{"formula": "Si5C3Ge2", "sg": "Cm", "case": "neutral missing silicon atom (VSi) (site 2 of 3), 30-atom host supercell", "xc": "DFT-PBEsol", "density of states N(E) averaged over approximately EF ± 0.4 eV [states/eV per atom]": 0.132}
{"formula": "Si2GeSn(11-20) surface", "sg": "P3m1", "case": "8.2-Å-thick slab passivated with hydrogen", "xc": "DFT-r2SCAN", "ionisation energy [eV]": 4.9}
{"formula": "ThSe3", "sg": "P21/m", "xc": "MACE-MPA-0+D3(BJ) (machine-learned potential)", "remark": "doubtful", "bulk modulus B [GPa]": 34}
{"formula": "TaMoN2", "sg": "P-3m1", "xc": "DFT-PBE", "mean atomic volume [A^3/atom]": 10}
{"formula": "cubic RuSe2", "observed": "formation enthalpy = -170.55 kJ/mol, or -0.5892 eV/atom", "xc": "DFT-PBEsol", "ΔHf [eV per atom]": -0.5}
{"formula": "Zn2CdF2Br4", "sg": "I4/mmm", "xc": "PET-MAD-S 1.6 (machine-learned potential)", "elastic stiffness coefficient c44 [GPa]": 7.91, "maximum zone-centre vibrational frequency of the computational cell [cm⁻¹]": 537.6, "Poisson's ratio (Voigt–Reuss–Hill average)": 0.324, "isotropic aggregate VP [km/s]": 3.637, "speed of sound (shear waves, polycrystal) [km/s]": 1.857, "elastic-constant Debye temperature TD [K]": 213.3}
{"formula": "SrSnP", "sg": "P4/nmm", "case": "neutral missing phosphorus atom (VP), 24-atom host supercell", "xc": "DFT-r2SCAN", "remark": "doubtful: the average over energy may be far from the value at the Fermi level itself, and can even change the other way", "density of states N(E) averaged over approximately EF ± 0.4 eV [states/eV per atom]": 0.217}
{"formula": "Ge3Si", "sg": "P3m1", "case": "neutral missing germanium atom (VGe) (site 8 of 9), 48-atom host supercell", "xc": "DFT-HSE06", "remark": "doubtful: the moment doesn't fit the electron count, so bands are partly filled on this k-mesh", "calculated occupied-unoccupied gap [eV]": 0.000, "net μ_spin per cell [Bohr magnetons]": 0.987, "largest on-site spin moment [Bohr magnetons]": 0.172}
{"formula": "MnCoSi(100) surface", "sg": "Pnma", "case": "film 8.4 angstroms in thickness", "xc": "MACE-MPA-0 (machine-learned potential)", "surface energy σ [J/m²]": 2.3}
{"formula": "MgZnSe2", "sg": "P63mc", "xc": "MACE-MPA-0 (machine-learned potential)", "lowest q = 0 optical phonon frequency ν_opt (minus sign if imaginary) [cm⁻¹]": 35.57}
{"formula": "Pt4SeS5Te2", "case": "sheet", "xc": "PET-MAD-S 1.6+D3(BJ) (machine-learned potential)", "ΔHf [eV per atom]": -0.4}
{"formula": "In3Ga3Se5Te", "sg": "Cm", "case": "sheet, number of layers: 2", "xc": "r2SCAN+D3(BJ)", "mh* (harmonic average over directions) [m_0]": 3.551}
{"formula": "Ba2SrCaTi4O12", "sg": "I4/mmm", "xc": "LDA+U", "average electron effective mass [m_0]": 0.59}
{"formula": "NaLiTa2O6", "sg": "R3", "case": "tungsten replacing tantalum (WTa) (site 2 of 2), 1/8 substitution", "xc": "DFT-PBEsol", "a-axis lattice constant [Å]": 5.353, "c lattice constant [Å]": 13.68, "mean dopant–neighbour distance over the 6 closest atoms [Å]": 1.941, "relative change in volume per atom [%]": -0.018}
{"formula": "Sb2SeTe2", "sg": "R3m", "case": "sheet, number of layers: 2", "xc": "PBE+D3(BJ)", "avg. NN distance rNN [Å]": 2.951, "height difference Δz between the highest and lowest atoms [Å]": 17.05, "average layer spacing d_avg [Å]": 9.791}
{"formula": "CdZnS2", "sg": "R3m", "case": "(11-20) surface, 4.0 Å film", "xc": "PBE+D3(BJ)", "ionisation energy [eV]": 6.1}
{"formula": "L21 Ni2ZnGe", "xc": "DFT-r2SCAN", "density of states N(E) averaged over approximately EF ± 0.4 eV [states/eV per atom]": 0.480}
{"formula": "InGa2PSb2(100) surface", "sg": "I-4m2", "case": "film 8.5 angstroms in thickness", "xc": "PBEsol+D3(BJ)", "calculated energy band gap [eV]": 0.2}
{"formula": "Cu", "sg": "Fm-3m", "case": "(111) surface, 6.2 Å film", "xc": "DFT-PBEsol", "avg. NN distance rNN [Å]": 2.506, "slab thickness between the outermost nuclei [Å]": 4.073, "shortest interatomic distance [Å]": 2.506}
{"formula": "Bi4Te3", "sg": "C2/m", "observed": "Bi4Te3 (pilsenite, R-3m): density = 8.45 g/cm³", "xc": "PBE+D3(BJ)", "a-axis lattice constant [Å]": 7.702, "b-axis length [Å]": 4.442, "c lattice constant [Å]": 14.11, "theoretical density [g/cm3]": 8.531, "avg. NN distance rNN [Å]": 3.100, "average distance d_avg from Te to the 3 nearest atoms [Å]": 3.136}
{"formula": "Al2InGaO6", "sg": "R3", "xc": "SevenNet-l3i5 (machine-learned potential)", "bulk modulus B [GPa]": 193}
{"formula": "ScInGaN3", "sg": "P3m1", "case": "(11-20) surface, 7.9 Å film", "xc": "PET-OMat-S (machine-learned potential)", "surface energy σ [J/m²]": 1.8}
{"formula": "InAl4P3As2", "sg": "Cm", "case": "neutral missing phosphorus atom (VP) (site 2 of 3), 30-atom host supercell", "xc": "DFT (LDA)", "remark": "doubtful", "net μ_spin per cell [Bohr magnetons]": 0.000, "largest on-site spin moment [Bohr magnetons]": 0.000}
{"formula": "Co2P", "sg": "Pnma", "xc": "DFT-PBE", "remark": "doubtful", "density of states N(E) averaged over approximately EF ± 0.4 eV [states/eV per atom]": 0.926}